Simulation summary

| compound | space group | system | theory | electric quadrupole splitting at the iridium nucleus [mm/s] | main component V_zz of the EFG tensor at Ir [×10²¹ V/m²] | asymmetry parameter η of the Ir EFG tensor |
|---|---|---|---|---|---|---|
| Sr2IrIn3 | P63/mmc | 193Ir Mössbauer spectrum | r²SCAN | -0.57 | -3.70 | 0.00 |